| Crystal | Symmetry | System | Functional | E_vac − E_CBM [eV] |
|---|---|---|---|---|
| BaCaGa4O8 | Imm2 | (100) surface, ending in BaCaO2 over O, from the bulk band edges | r2SCAN | 1.9 |
| La3CuO6 | P2/m | (012)-oriented surface, top layer O, then O and LaO, from the bulk band edges | HSE06 | 4.2 |
| LaAsTe | Pnma | (102)-oriented surface, top layer half a plane of As, then As, from the bulk band edges | r2SCAN+rVV10 | 4.8 |
| alpha-ruthenium tetraphosphide | - | (001)-oriented surface, top layer half a plane of P, then P, from the bulk band edges | HSE06 | 4.2 |